cubic VTc(110)/rhombohedral InF3(10-14) interface; r2SCAN+rVV10 (remark: this method failed a lab check: work of separation); W_sep: 2.46 J/m²
cubic SrF2(111)/rhombohedral RbNdO2(0001) interface; r2SCAN+rVV10; W_sep: 0.153 J/m²; minimum interfacial distance: 3.00 Å; interface dipole potential: 0.371 eV
cubic Ge(110)/orthorhombic Ca2SiO4(100) interface; r2SCAN+rVV10; W_sep: 0.576 J/m²; minimum interfacial distance: 1.89 Å; interface dipole potential: 2.06 eV
hexagonal Ti(10-11)/tetragonal BaTiO3(100) interface; r2SCAN+rVV10 (remark: this method failed a lab check: work of separation); W_sep: 3.33 J/m²
cubic HfO2(110)/orthorhombic P2O5(100) interface; r2SCAN+rVV10; W_sep: 0.469 J/m²; minimum interfacial distance: 2.28 Å; interface dipole potential: 0.822 eV
cubic CdS(110)/cubic Cu3NbSe4(110) interface; r2SCAN+rVV10; W_sep: 0.740 J/m²; minimum interfacial distance: 2.19 Å; interface dipole potential: 0.151 eV
Pnma MoO3(100) on P63mc InN(11-20), fit 2; r2SCAN+rVV10; W_sep: 0.406 J/m²; minimum interfacial distance: 2.26 Å; interface dipole potential: 1.25 eV
rhombohedral MgTiO3(0001)/rhombohedral Ca2AsI(0001) interface; r2SCAN+rVV10; W_sep: 0.257 J/m²; minimum interfacial distance: 2.97 Å; interface dipole potential: 0.224 eV
cubic CdSe(100)/orthorhombic OsP2(101) interface; r2SCAN+rVV10; W_sep: 1.47 J/m²; minimum interfacial distance: 2.27 Å; interface dipole potential: 0.977 eV
trigonal Ti2O(01-11)/cubic BAs(110) interface; r2SCAN+rVV10 (remark: this method failed a lab check: work of separation); W_sep: 2.80 J/m²
P42/mnm SnO2(110) on R-3 Y6WO12(01-12), fit 2; r2SCAN+rVV10; W_sep: 1.65 J/m²; minimum interfacial distance: 1.99 Å; interface dipole potential: 3.52 eV
tetragonal BaO2(001)/cubic SiGe(110) interface; r2SCAN+rVV10; W_sep: 1.22 J/m²; minimum interfacial distance: 1.57 Å; interface dipole potential: -0.249 eV